According to revPBE, a neutral O monovacancy (V_O) (site 5 of 9) in La5YO9 (space group Cm) (30-atom cell, μi = μi(pure element)) (remark: doubtful: it includes the strain energy of another functional's geometry) has a formation energy of 6.34 eV.

At the DFT (PBEsol) level, a neutral K monovacancy (V_K) in K2WCl6 (space group Fm-3m) (36-atom cell, μi = μi(pure element)) shows a formation energy of 2.62 eV.

According to r2SCAN meta-GGA, the neutral Sc self-interstitial (Sc_i) in half-Heusler ScNiSb (24-atom cell, μi = μi(pure element)) has a formation energy of 2.81 eV.

At the SevenNet-0 (machine-learned potential) level, neutral H at an interstitial site (H_i) in rhombohedral Sb (32-atom cell, μi = μi(pure element)) shows a formation energy of 0.67 eV.